{"compound": "ScAl", "space_group": "Pm-3m", "system": "Sb migration by the vacancy mechanism, on Sc's site, paired with a vacancy of Sc", "method": "r2SCAN meta-GGA", "remark": "not checked against measurements; may not be converged with the cell's size; the host rearranges differently round the pair and the lone vacancy; in the lowest pair an atom of Al has filled the Sc vacancy and left its own site empty", "solute–vacancy binding energy (positive = attractive) [eV]": 0.96}
{"compound": "C2SiTi3", "space_group": "P6_3/mmc", "system": "vacancy-mediated migration of Zr, substitutional on the Si site, paired with V_Si", "method": "RPBE on r2SCAN geometries", "remark": "not checked against measurements", "solute–vacancy binding energy (positive = attractive) [eV]": -0.06}
{"compound": "B2Nb", "space_group": "P6/mmm", "system": "vacancy-mediated migration of Bi, substitutional on the Nb site, paired with V_Nb", "method": "PBEsol on r2SCAN geometries", "remark": "not checked against measurements", "solute–vacancy binding energy (positive = attractive) [eV]": 0.36}
{"compound": "Si2Zr", "space_group": "Cmcm", "system": "vacancy-mediated migration of Be, replacing Si, paired with a vacancy on the Si sublattice, axis lengths c < a < b", "method": "r2SCAN meta-GGA", "remark": "not checked against measurements", "solute–vacancy binding energy (positive = attractive) [eV]": -0.27}
{"compound": "CNb", "space_group": "Fm-3m", "system": "vacancy-mediated migration of La, substitutional on the Nb site, paired with V_Nb", "method": "r2SCAN meta-GGA", "remark": "not checked against measurements; may not be converged with the cell's size; the host rearranges differently round the pair and the lone vacancy; in the lowest pair an atom of C has filled the Nb vacancy and left its own site empty", "solute–vacancy binding energy (positive = attractive) [eV]": 0.39}
{"compound": "Al3Ni2", "space_group": "P-3m1", "system": "vacancy-mediated migration of Zr, substitutional on the Al site, paired with V_Al", "method": "RPBE on r2SCAN geometries", "remark": "not checked against measurements; the host rearranges differently round the pair and the lone vacancy; in the lowest pair an atom of Ni has filled the Al vacancy and left its own site empty", "solute–vacancy binding energy (positive = attractive) [eV]": 0.79}